Calculated properties

formula	symmetry	case	functional	result
Ca(H2PO4)2·H2O	P-1	(010) surface, ending in H over half a plane of O, H, O, H and O	r²SCAN+rVV10	outer atoms move out from slab middle (H) -0.99 Å
Y2Ti2O5Te2(0 0 1) surface	I4/mmm	top layer Te, then Y	r²SCAN+rVV10	outer atoms move out from slab middle (Te) 0.01 Å
Y2PtSn(0 0 1) surface	P2_1/m	top layer Y, then Sn	r²SCAN	outer atoms move out from slab middle (Y) -0.18 Å
Ag2BeSiS4(1 1 0) surface	I-4	top layer half a layer of AgBe, then S	r²SCAN	outer atoms move out from slab middle (Ag) -0.60 Å; outer atoms move out from slab middle (Be) -0.98 Å
ZrMn4Al(1 1 0) surface	F-43m	top layer half a layer of Mn, then ZrMn2Al	r²SCAN	outer atoms move out from slab middle (Mn) 0.10 Å
V3Mo3Sb2(01-12) surface	R32	top layer Sb, then VMo	r²SCAN	outer atoms move out from slab middle (Sb) 0.08 Å
NiGe(0001) surface	P6_3/mmc	top layer half a layer of Ge, then Ni	r²SCAN	outer atoms move out from slab middle (Ge) -0.30 Å
AgPtTeO6	C2/c	(001) surface, ending in half a plane of Ag over 3 O	r²SCAN	outer atoms move out from slab middle (Ag) -0.36 Å
B1 LaSe(1 1 1) surface	-	top layer half a layer of Se, then La	r²SCAN+rVV10	outer atoms move out from slab middle (Se) -0.12 Å
AlTaO4	C2/m	(40-1) surface, ending in 2 O over Ta	r²SCAN	outer atoms move out from slab middle (O) 0.01 Å
Bi2CoO3(SO4)	Pbcm	(0 1 0) surface, top layer BiO, then 2 O	r²SCAN+U+rVV10	outer atoms move out from slab middle (Bi) -0.40 Å; outer atoms move out from slab middle (O) -0.04 Å
NASICON-type AgSn2(PO4)3(01-12) surface	-	top layer half a layer of AgO2, then PO2	r²SCAN	outer atoms move out from slab middle (O) 0.00 Å; outer atoms move out from slab middle (Ag) -0.40 Å
Ba5Nb2O10(1 1 0) surface	Cmc2_1	top layer half a layer of Ba4O2, then O	r²SCAN	outer atoms move out from slab middle (O) -0.11 Å
CaGaSn(10-14) surface	P6_3/mmc	top layer Ga, then Sn	r²SCAN	outer atoms move out from slab middle (Ga) -0.68 Å
SrCu2O3(0 0 1) surface	Cmmm	top layer half a layer of Sr, then Cu2O3	r²SCAN	outer atoms move out from slab middle (Sr) -0.27 Å
LiCrSi2O6 pyroxene(1 1 0) surface	P2_1/c	top layer 2 O, then 2 Cr	r²SCAN+U	outer atoms move out from slab middle (O) 0.07 Å
Mn4B2S6O25	P-3	(0001) surface, ending in Mn over 3 O	r²SCAN+U	outer atoms move out from slab middle (Mn) -0.71 Å
Nb21S8	I4/m	(100) surface, ending in Nb over S	r²SCAN	outer atoms move out from slab middle (Nb) -0.21 Å
La2ZnGa10(0 0 1) surface	I4/mmm	top layer half a layer of Zn, then 2 Ga	r²SCAN	outer atoms move out from slab middle (Zn) -0.21 Å
Bi4FeS7(3 1 -1) surface	C2/m	top layer S, then Bi	r²SCAN	outer atoms move out from slab middle (S) -0.11 Å
Ba2Ag3AlSn4(1 1 2) surface	P-4m2	top layer AgSn, then Ba2AgAlSn2	r²SCAN	outer atoms move out from slab middle (Ag) -0.36 Å; outer atoms move out from slab middle (Sn) 0.13 Å
CuIn2PS2(1 0 0) surface	I-4m2	top layer CuIn2PS2, then CuIn2PS2	r²SCAN	outer atoms move out from slab middle (Cu) -0.53 Å; outer atoms move out from slab middle (In) -0.46 Å; outer atoms move out from slab middle (P) 0.34 Å
Nb4FeP(1 1 0) surface	P4/mcc	top layer half a layer of Nb, then Nb	r²SCAN	outer atoms move out from slab middle (Nb) -0.35 Å
Ag3SbTe4	C2/m	(021) surface, ending in Te over Ag3SbTe2	r²SCAN+rVV10	outer atoms move out from slab middle (Te) -0.40 Å
Sc2BiSb(10-10) surface	P6_3/mmc	top layer Bi (out of Sc2Bi), then 2 Sc (out of Sc2Bi) and 2 Sb	r²SCAN+rVV10	outer atoms move out from slab middle (Bi) -0.09 Å
La3Y2ScTe6(1 0 0) surface	C2/m	top layer LaYTe, then Te	r²SCAN+rVV10	outer atoms move out from slab middle (Y) -0.26 Å; outer atoms move out from slab middle (Te) 0.42 Å; outer atoms move out from slab middle (La) -0.24 Å
HfTi4N4(1 0 1) surface	I4/m	top layer Ti, then N and Ti	r²SCAN	outer atoms move out from slab middle (Ti) -0.21 Å
TiAu2(0 0 1) surface	I4/mmm	top layer Au, then Ti	r²SCAN	outer atoms move out from slab middle (Au) 0.04 Å
orthorhombic perovskite SrPbO3(1 0 0) surface	-	top layer 2 O, then SrO	r²SCAN	outer atoms move out from slab middle (O) -0.24 Å
CoPd2Pt2(1 0 3) surface	I4/mmm	top layer Pd, then Pt	r²SCAN	outer atoms move out from slab middle (Pd) -0.05 Å
Y4Fe3B6(0 0 1) surface	C2/m	top layer half a layer of Fe, then 2 Y	r²SCAN	outer atoms move out from slab middle (Fe) -0.26 Å
cubic Laves phase NpOs2(1 0 0) surface	-	top layer half a layer of Np, then 2 Os	r²SCAN	outer atoms move out from slab middle (Np) -0.13 Å